Simulation summary

Formula & System & Theory & Remark & Result \\
\hline
amorphous In-Ga-Zn-O (In:Ga:Zn = 2:2:1) & O atom (bonded to 1 In, 1 Ga and 1 Zn; 1.79 Å from the defect) at interstitial H (charge -1; as a hydroxyl; nearest metals Zn at 2.4 Å, In at 2.7 Å, In at 2.8 Å, Ga at 2.9 Å and In at 3.1 Å) & LAK on r2SCAN geometries & such values missed their lab check; a learned potential made the glass; metals trap two of the electrons, and in HSE06 such forms are almost never as stable as charge +1 & electric quadrupole coupling constant C_Q of the O-17 nucleus 3.71 MHz \\
amorphous In-Ga-Zn-O (In:Ga:Zn = 1:1:4) & O atom (neighbours Zn at 1.95 Å (which has 4 O), In at 2.11 Å (5 O), In at 2.18 Å (5 O), Zn at 2.21 Å (5 O); 2.82 Å from the defect) at an O vacancy (charge +2; the missing O was bonded to 1 In and 3 Zn; nearest metals Zn at 2.4 Å, Zn at 2.4 Å, Zn at 2.4 Å, In at 2.6 Å and Zn at 3.1 Å) & r²SCAN & such values missed their lab check; a learned potential made the glass; includes a lasting rearrangement of the glass & electric quadrupole coupling constant C_Q of the O-17 nucleus -3.75 MHz; electric field gradient asymmetry parameter 0.32 \\
amorphous In-Ga-Zn-O (In:Ga:Zn = 5:1:3) & O atom (bonded to 2 In and 1 Ga at 1.83 to 2.12 Å), defect-free, melt-quenched sample 2 & LAK on r2SCAN geometries & such values missed their lab check; a learned potential made the glass & electric quadrupole coupling constant C_Q of the O-17 nucleus 4.29 MHz \\
amorphous In-Ga-Zn-O (In:Ga:Zn = 1:3:6) & O atom (of a hydroxyl; neighbours Zn at 1.94 Å (which has 4 O), Zn at 2.03 Å (5 O), Zn at 2.07 Å (4 O); H at 1.020 Å; 1.02 Å from the defect) at interstitial H (charge +1; as a hydroxyl; nearest metals Zn at 2.2 Å, Zn at 2.4 Å, Zn at 2.4 Å, Ga at 2.6 Å and Zn at 2.8 Å) & HSE06 on r2SCAN geometries & such values missed their lab check; a learned potential made the glass; includes a lasting rearrangement of the glass & electric quadrupole coupling constant C_Q of the O-17 nucleus -2.67 MHz; electric field gradient asymmetry parameter 0.44 \\
Ga$_{2}$O$_{3}$ in the amorphous state & O atom (bonded to 3 Ga at 1.89 to 1.94 Å), defect-free, melt-quenched sample 1 & r2SCAN with semicore states & such values missed their lab check; a learned potential made the glass & electric quadrupole coupling constant C_Q of the O-17 nucleus 5.57 MHz \\
InGaZnO$_{4}$ in the amorphous state & O atom (bonded to 1 In, 1 Ga and 1 Zn; 3.87 Å from the defect) at an O vacancy (charge 0; the missing O was bonded to 2 In, 1 Ga and 1 Zn; nearest metals In at 1.8 Å, Zn at 1.9 Å, Ga at 2.2 Å, In at 2.7 Å and Zn at 3.2 Å) & HSE06 on r2SCAN geometries & such values missed their lab check; a learned potential made the glass & electric quadrupole coupling constant C_Q of the O-17 nucleus 5.71 MHz \\
amorphous In-Ga-Zn oxide (In:Ga:Zn = 2:3:1) & O atom (bonded to 3 In at 2.05 to 2.13 Å), defect-free, quenched sample 2 & HSE06 on r2SCAN geometries & such values missed their lab check; a learned potential made the glass & electric quadrupole coupling constant C_Q of the O-17 nucleus -4.24 MHz \\
amorphous In-Ga-O with In:Ga = 1:1 & O atom (bonded to 2 In and 1 Ga; 3.62 Å from the defect) at interstitial H (charge -1; as a hydroxyl; nearest metals In at 2.4 Å, Ga at 2.5 Å, In at 2.5 Å, In at 2.7 Å and Ga at 3.0 Å) & LAK on r2SCAN geometries & such values missed their lab check; a learned potential made the glass; metals trap two of the electrons, and in HSE06 such forms are almost never as stable as charge +1; includes a lasting rearrangement of the glass & electric quadrupole coupling constant C_Q of the O-17 nucleus 4.36 MHz \\
amorphous In-Ga-Zn oxide (In:Ga:Zn = 2:1:1) & O atom (bonded to 1 In, 1 Ga and 1 Zn; to 2 In and 1 Zn without the defect; 2.48 Å from the defect) at an O vacancy holding one H (charge -1; as H on metal; the missing O was bonded to 1 In and 2 Ga; nearest metals Ga at 1.8 Å, In at 2.1 Å, Ga at 2.7 Å, In at 3.2 Å and Zn at 3.3 Å) & LAK on r2SCAN geometries & such values missed their lab check; a learned potential made the glass; it may ionize in a larger cell; metals trap two of the electrons, and in HSE06 such forms are almost never as stable as charge +1; includes a lasting rearrangement of the glass & electric quadrupole coupling constant C_Q of the O-17 nucleus -3.36 MHz \\
amorphous In-Ga-Zn-O (In:Ga:Zn = 1:4:1) & O atom (bonded to 2 Ga and 1 Zn; to 3 Ga without the defect; 2.55 Å from the defect) at an O vacancy (charge +2; the missing O was bonded to 1 In and 2 Ga; nearest metals Ga at 1.7 Å, Ga at 2.1 Å, In at 2.8 Å, Zn at 3.0 Å and Ga at 3.4 Å) & HSE06 on r2SCAN geometries & such values missed their lab check; a learned potential made the glass & electric quadrupole coupling constant C_Q of the O-17 nucleus 4.47 MHz \\
amorphous In-Ga-Zn-O (In:Ga:Zn = 3:1:2) & O atom (bonded to 2 In and 1 Ga at 1.83 to 2.43 Å), defect-free, melt-quenched sample 3 & HSE06 on r2SCAN geometries & such values missed their lab check; a learned potential made the glass & electric quadrupole coupling constant C_Q of the O-17 nucleus 6.45 MHz \\
amorphous In-Ga-Zn-O (In:Ga:Zn = 4:2:3) & O atom (bonded to 2 In and 1 Zn at 1.93 to 2.12 Å), defect-free, melt-quenched sample 4 & HSE06 on r2SCAN geometries & such values missed their lab check; a learned potential made the glass; the sign means little, as η is near 1 & electric quadrupole coupling constant C_Q of the O-17 nucleus 3.50 MHz \\